Simulation summary

Q: What does DFT-PBEsol give for Al<sub>4</sub>Co<sub>3</sub> (010) [Cm, #8] (6.8 Å thick film)?
A: The mean distance to the nearest neighbour is 2.354 Å, the distance between the film's outermost nuclei is 5.630 Å and the shortest distance between two atoms is 2.280 Å.

Task: estimate the DFT-PBEsol result for NbTa<sub>2</sub>C<sub>3</sub> (100) [C2/m, #12] (20.0 Å thick film).
Answer: mean distance to the nearest neighbour 2.178 Å, distance between the film's outermost nuclei 17.88 Å and shortest distance between two atoms 2.062 Å

Task: estimate the DFT-PBE result for L12 FeNi<sub>3</sub> (111) (6.1 Å thick film).
Answer: mean distance to the nearest neighbour 2.471 Å, distance between the film's outermost nuclei 4.035 Å and shortest distance between two atoms 2.466 Å

Q: What does DFT-PBE give for Nb<sub>2</sub>TaN<sub>3</sub> (010) [Amm2, #38] (4.4 Å thick film)?
A: The mean distance to the nearest neighbour is 2.115 Å, the distance between the film's outermost nuclei is 2.801 Å and the shortest distance between two atoms is 2.060 Å.

Q: What does DFT-PBE give for Ti<sub>2</sub>ZrN<sub>3</sub> (001) [Immm, #71] (9.3 Å thick film)?
A: The mean distance to the nearest neighbour is 2.105 Å, the distance between the film's outermost nuclei is 7.727 Å and the shortest distance between two atoms is 2.034 Å.

Task: estimate the DFT-PBEsol result for CuAl<sub>2</sub> (110) [Pmmm, #47] (6.5 Å thick film).
Answer: mean distance to the nearest neighbour 2.628 Å, distance between the film's outermost nuclei 4.516 Å and shortest distance between two atoms 2.592 Å

Q: What does DFT-PBEsol give for a (001)-cut slab of MnO (~11 Å thick, outermost Mn replaced by Co)?
A: The mean distance to the nearest neighbour is 2.016 Å, the height between the outermost atoms is 8.364 Å and the distance from a replaced site to the nearest atom of the rest of the film is 2.122 Å.

Task: estimate the DFT-PBE result for LiBGeO<sub>4</sub> (100) [I-4, #82] (4.6 Å thick film).
Answer: mean distance to the nearest neighbour 1.540 Å, distance between the film's outermost nuclei 3.881 Å and shortest distance between two atoms 1.379 Å

Task: estimate the DFT-PBE result for B20 FeSi (001) (4.5 Å thick film) (remark: doubtful).
Answer: mean distance to the nearest neighbour 2.248 Å, distance between the film's outermost nuclei 2.844 Å and shortest distance between two atoms 2.247 Å

Q: What does DFT-PBEsol give for the (010) surface of Ca3MnO4 [C2/m] (6.6 Å film)?
A: The mean distance to the nearest neighbour is 2.108 Å, the distance between the film's outermost nuclei is 5.007 Å and the shortest distance between two atoms is 1.953 Å.

Q: What does DFT-PBE give for W<sub>3</sub>Ge<sub>2</sub>Si<sub>4</sub> (010) [C2/m, #12] (9.2 Å thick film)?
A: The mean distance to the nearest neighbour is 2.553 Å, the distance between the film's outermost nuclei is 7.482 Å and the shortest distance between two atoms is 2.505 Å.

Q: What does DFT-PBE give for NbTi<sub>3</sub> (100) [I4/mmm, #139] (4.0 Å thick film)?
A: The mean distance to the nearest neighbour is 2.681 Å, the distance between the film's outermost nuclei is 1.931 Å and the shortest distance between two atoms is 2.664 Å.

Q: What does DFT-PBE give for zinc blende ZnO (110) (8.2 Å thick film)?
A: The mean distance to the nearest neighbour is 1.947 Å, the distance between the film's outermost nuclei is 6.553 Å and the shortest distance between two atoms is 1.878 Å.

Q: What does DFT-PBEsol give for GaTiSb (100) [Fdd2, #43] (5.3 Å thick film)?
A: The mean distance to the nearest neighbour is 2.597 Å, the distance between the film's outermost nuclei is 3.620 Å and the shortest distance between two atoms is 2.574 Å.

Task: estimate the DFT-PBE result for PbIn (11-20) [R-3m, #166] (7.0 Å thick film).
Answer: mean distance to the nearest neighbour 3.281 Å, distance between the film's outermost nuclei 4.763 Å and shortest distance between two atoms 3.258 Å

Task: estimate the DFT-PBEsol result for CsCl-type RhY (110) (9.6 Å thick film).
Answer: mean distance to the nearest neighbour 2.839 Å, distance between the film's outermost nuclei 7.329 Å and shortest distance between two atoms 2.774 Å

Q: What does DFT-PBE give for SnNi<sub>2</sub>Sc<sub>2</sub> (100) [P4/mbm, #127] (10.7 Å thick film)?
A: The mean distance to the nearest neighbour is 2.597 Å, the distance between the film's outermost nuclei is 9.157 Å and the shortest distance between two atoms is 2.481 Å.

Task: estimate the DFT-PBEsol result for C54 TiSi<sub>2</sub> (010) [Fddd, #70] (10.2 Å thick film).
Answer: mean distance to the nearest neighbour 2.502 Å, distance between the film's outermost nuclei 9.238 Å and shortest distance between two atoms 2.479 Å

Task: estimate the r2SCAN+D3(BJ) result for an ultrathin sheet of Au<sub>2</sub>SO<sub>4</sub> [Fddd, #70] (1 ML).
Answer: mean distance to the nearest neighbour 1.645 Å, height between the outermost atoms 1.795 Å, lattice constant a 4.951 Å and lattice constant b 11.30 Å

Q: What does DFT-PBE give for a (001)-cut slab of NiSi (~8 Å thick, outermost Si replaced by Al)?
A: The mean distance to the nearest neighbour is 2.286 Å, the height between the outermost atoms is 7.249 Å and the distance from a replaced site to the nearest atom of the rest of the film is 2.338 Å.

Q: What does DFT-PBEsol give for L11 CuNi (10-10) [R-3m, #166] (5.0 Å thick film)?
A: The mean distance to the nearest neighbour is 2.406 Å, the distance between the film's outermost nuclei is 4.202 Å and the shortest distance between two atoms is 2.357 Å.

Q: What does DFT-r2SCAN give for the (100) surface of WMoN [I-4m2] (6.3 Å film)?
A: The mean distance to the nearest neighbour is 2.090 Å, the distance between the film's outermost nuclei is 4.684 Å and the shortest distance between two atoms is 2.020 Å.

Task: estimate the DFT (LDA) result for AlInSb<sub>2</sub> (11-20) [R3m, #160] (6.7 Å thick film).
Answer: mean distance to the nearest neighbour 2.689 Å, distance between the film's outermost nuclei 5.134 Å and shortest distance between two atoms 2.641 Å

Task: estimate the DFT-PBE result for the (010) surface of Al5PAs3Sb [Imm2] (4.1 Å film).
Answer: mean distance to the nearest neighbour 2.413 Å, distance between the film's outermost nuclei 3.748 Å and shortest distance between two atoms 2.300 Å

Task: estimate the DFT-PBEsol result for the (100) surface of MgZnHgTe3 [Imm2] (11.2 Å film).
Answer: mean distance to the nearest neighbour 2.689 Å, distance between the film's outermost nuclei 9.600 Å and shortest distance between two atoms 2.583 Å

Task: estimate the DFT-PBE result for NiPdGe<sub>2</sub> (010) [P2<sub>1</sub>/m, #11] (7.1 Å thick film).
Answer: mean distance to the nearest neighbour 2.384 Å, distance between the film's outermost nuclei 5.327 Å and shortest distance between two atoms 2.314 Å

Task: estimate the DFT-PBE result for L10 AuNi (110) (6.3 Å thick film).
Answer: mean distance to the nearest neighbour 2.623 Å, distance between the film's outermost nuclei 4.216 Å and shortest distance between two atoms 2.580 Å

Task: estimate the DFT-PBEsol result for a sheet of CdMnBrCl3.
Answer: mean distance to the nearest neighbour 2.566 Å, height between the outermost atoms 3.015 Å, lattice constant a 3.750 Å, lattice constant b 6.560 Å, mean distance from Cl to its 3 nearest neighbours 2.576 Å and mean distance from Br to its 3 nearest neighbours 2.709 Å

Q: What does DFT-PBE give for the (11-20) surface of GaAlP2 [P3m1] (7.8 Å film)?
A: The mean distance to the nearest neighbour is 2.340 Å, the distance between the film's outermost nuclei is 6.191 Å and the shortest distance between two atoms is 2.314 Å.

Task: estimate the DFT-PBE result for the (010) surface of brookite TiO2 [Pbca] (4.6 Å film).
Answer: mean distance to the nearest neighbour 1.831 Å, distance between the film's outermost nuclei 3.980 Å and shortest distance between two atoms 1.816 Å

Task: estimate the DFT-PBEsol result for the (0001) surface of δ-Al3Ni2 [P-3m1] (4.9 Å film).
Answer: mean distance to the nearest neighbour 2.419 Å, distance between the film's outermost nuclei 3.274 Å and shortest distance between two atoms 2.414 Å

Q: What does PBE+D3(BJ) give for a sheet of CdCl2 [P-4m2] (2 layers)?
A: The mean distance to the nearest neighbour is 2.497 Å.